First-principles data

RPBE//rev-vdW-DF2 run on Ni(CO)4* → Ni(CO)3* + CO* on CO-precovered (6.9 nm⁻²) Ni/Si-terminated NiSi(111), surface cell area 1.16 nm² (remark: the surface itself rearranges; the layer rearranges into a higher form than its reference, and a lower one may exist) finished: energy of the activated complex relative to the reactant in the gas phase = 1.99 eV
r2SCAN+rVV10 + harmonic transition-state theory on rescaled rev-vdW-DF2 geometries and vibrations run on out-diffusion of fluorine at the (110) face of rhodium, from the preferred subsurface site in the top 2.15 Å to the preferred adsorption site, at 1.6 F atoms per nm² (remark: not checked against measurements; a host atom moved far off its site; the saddle leads to a state with a displaced host atom) finished: decadic logarithm of the 200 °C rate coefficient in s⁻¹ = 8.0, decadic logarithm of the 300 °C rate coefficient in s⁻¹ = 8.8, decadic logarithm of the 400 °C rate coefficient in s⁻¹ = 9.4
PBEsol at r2SCAN's lattice run on ferroelectric orthorhombic hafnium oxide, pair made of Zr on the Hf site and N on the O site (ZrHf–NO), charge +3, at a 3-fold site of O, C1 symmetry, local vibrational mode: the highest of 2, mainly a stretch of O-N (remark: its lab check passed, but had no case like this) finished: ν_harm = 935 1/cm
r²SCAN run on amorphous In-Ga-Zn oxide (In:Ga:Zn = 10:1:1), O atom (bonded to 4 In; 3.23 Å from the defect) at an O vacancy holding two H (charge 0; as two H on metals; the missing O was bonded to 3 In and 1 Ga; nearest metals Ga at 1.8 Å, In at 2.3 Å, In at 2.4 Å, In at 2.5 Å and In at 3.6 Å) (remark: such values missed their lab check; a learned potential made the glass; includes a lasting rearrangement of the glass) finished: electric quadrupole coupling constant C_Q of the O-17 nucleus = -0.82 MHz, EFG asymmetry parameter η = 0.35